- otherwise H-covered 4H-SiC(000-1) with bilayer steps, reaction C2H2(g) → C2H2* (addition to dangling bonds; one C atom bonds to each site) at an atom of a step's edge and the lower terrace's nearest (bare Si and bare C), 2.62 nm² cell: RPBE//r²SCAN+rVV10 (remark: not checked against measurements) overall reaction energy, from the separated reactants to the product -3.92 eV
- amorphous Si₃N₄ functionalized with fluorine at 4.3 atoms/nm² and NH at 4.3 groups/nm², reaction F* + Hf(NMe2)4 → NMe2* + HfF(NMe2)3 (Hf(NMe2)4 = tetrakis(dimethylamido)hafnium), cell footprint 1.16 nm²: r²SCAN+rVV10 (remark: not checked against measurements; its edge-sharing tetrahedra may be unusually reactive; one patch of a glass that a learned potential made; the slab has a lower form) reaction energy between isolated reactants and isolated products -0.44 eV
- bare ruthenium(0001), reaction Ru(tmm)(CO)3 → Ru(tmm)(CO)2* + CO* (Ru(tmm)(CO)3 = tricarbonyl(trimethylenemethane)ruthenium) at a full inhibitor layer of C6H6 (bound by C6H6 → C6H6*; 2.5 per nm²), cell footprint 1.57 nm²: optB88-vdW//r²SCAN+rVV10 (remark: not checked against measurements; includes a rearrangement of the surface; the inhibitors move aside, over an unknown barrier) reaction energy to the adsorbed products, relative to the separated reactants -2.29 eV
- amorphous SiO₂ surface with an OH density of 4.1 nm⁻², reaction O-H* + Ru(acac)2(CO)2 → O-Ru(acac)(CO)2* + Hacac (Ru(acac)2(CO)2 = bis(acetylacetonato)dicarbonylruthenium), cell footprint 1.45 nm²: optB88-vdW//r²SCAN+rVV10 (remark: not checked against measurements; one patch of a glass that a learned potential made; the slab has a lower form) reaction energy to the adsorbed products, relative to the separated reactants -1.23 eV, reaction energy between isolated reactants and isolated products 0.85 eV, ΔE, separated reactants → separated products, annealed surface 0.57 eV, energy cost of desorbing the volatile by-product 2.08 eV